First-principles data

With PBE0-D3(BJ)//ωB97X-D3(BJ), we obtain for dissociative electron attachment to gas-phase MnCl(CO) producing MnCl⁻ and CO (remark: not checked against measurements) a 0 K thermochemical limit for the reaction of -0.46 eV.
With optB88-vdW//rev-vdW-DF2, we obtain for the reaction CH3CHC(O)CHC* + O* → CH2CHC(O)CHC* + OH* on Ru(0001) (remark: the same calculation in rev-vdW-DF2 missed its lab check) an activation barrier with respect to the separately adsorbed reactants of 1.42 eV.
With r2SCAN+rVV10, we obtain for a free-standing (011) film of 8 cation layers cut from polar orthorhombic (Pca21) HfO2 (polar axis c, at -3% biaxial strain, bare) (remark: not checked against measurements; it may have no barrier to the lower form; only metastable) an effective coordination number (ECoN) of cation layer 1 from the positive polar face of 4.7, an effective coordination number (ECoN) of cation layer 2 from the positive polar face of 5.9, an effective coordination number (ECoN) of cation layer 3 from the positive polar face of 6.2, an effective coordination number (ECoN) of cation layer 4 from the positive polar face of 6.6, an effective coordination number (ECoN) of cation layer 5 from the positive polar face of 6.6 and an effective coordination number (ECoN) of cation layer 6 from the positive polar face of 6.7.
Calculations on the reaction TaH(Cp)* → Ta(Cp)* + H* on N-terminated ε-TaN(10-11) with RPBE//rev-vdW-DF2 (remark: this method puts whole depositions too far uphill) yield a reaction energy with each species adsorbed separately of 0.07 eV.
With DFT-HSE06, we obtain for monoclinic (P21/c) Hf0.5Zr0.5O2 with Eu on 18.8% of the cation sites and compensating vacancies on 4.69% of the O sites (stress-free, one quasi-random Hf13Zr13Eu6O61 cell) (remark: not checked against measurements) a mean optical dielectric constant of 4.23.
With HSE06-D3(BJ)//r2SCAN+rVV10, we obtain for the etch step HBr(g) → Br (on 1 Zr) + H (on 1 O) (HBr splitting its H-Br bond, starting over Zr and O) on bare monoclinic ZrO2(-111) (1.33 nm² cell) (remark: not checked against measurements) a ΔE from the separated reactants to the product of -2.28 eV.
With scalar-relativistic r2SCAN, we obtain for a neutral Cl atom interacting with a neutral Mn atom in vacuum (lowest electronic state found, classical scattering by the repulsive part of the potential, by centre-of-mass energy) (remark: not checked against measurements) a momentum transfer cross-section σmt at a collision energy of 100 eV of 3.07 Å², a momentum transfer cross-section σmt at a collision energy of 300 eV of 1.82 Å², a momentum transfer cross-section σmt at a collision energy of 1000 eV of 0.922 Å² and a momentum transfer cross-section σmt at a collision energy of 3000 eV of 0.428 Å².
Calculations on gaseous Be2B4H16 in the saturated vapor over solid Be(BH4)2 (chain structure, space group I41cd, 8 formula units per primitive cell) with r2SCAN+rVV10//rev-vdW-DF2 (remark: the same calculation in rev-vdW-DF2 missed its lab check on differences between like compounds; melting and decomposition are ignored) yield a vapour-phase mole fraction at the temperature where the vapour pressure reaches 1 Torr of 0.00034.
Calculations on gaseous ZrF2(NH2) (name: amidodifluorozirconium) with binary-encounter-Bethe (BEB) theory on Hartree-Fock orbitals with an ωB97M-V threshold (remark: not checked against measurements; Hartree-Fock's electronic state may differ from DFT's) yield a total EI cross section (8 eV) of 0.122 Å², a total EI cross section (10 eV) of 0.433 Å², a total EI cross section (12 eV) of 0.763 Å², a total EI cross section (15 eV) of 1.35 Å², a total EI cross section (20 eV) of 2.72 Å² and a total EI cross section (30 eV) of 5.12 Å².
With ωB97X-D3(BJ), we obtain for the gas-phase abstraction Ni(acac)2 + OH → Ni(CH3C(O)CHC(CH2)O)(acac) + H2O (acac: acetylacetonate) (remark: a ground state's spin is unsure) a molar reaction entropy ΔrS at T = 298 K and p = 1 bar of 4.9 J/(mol K) and a zero-point vibrational energy contribution to the heat of reaction of -1.4 kJ/mol.
Calculations on an O atom (bonded to 2 Ga and 1 Zn; 3.24 Å from the defect) at an O vacancy holding one H (charge +1; as H on metal; the missing O was bonded to 1 In, 1 Ga and 1 Zn; nearest metals Zn at 1.8 Å, In at 2.2 Å, Ga at 2.7 Å, Zn at 3.3 Å and Zn at 3.7 Å) in non-crystalline In–Ga–Zn oxide with [In]:[Ga]:[Zn] = 1:3:2 with LAK on r2SCAN geometries (remark: such values missed their lab check; a learned potential made the glass) yield an oxygen-17 quadrupolar coupling C_Q of 4.47 MHz.
Calculations on CH3C(CH)N* on Mo(321) with rev-vdW-DF2 (remark: this method missed its lab check) yield a formation energy relative to CH4(g), NH3(g) and H2(g) of 1.01 eV.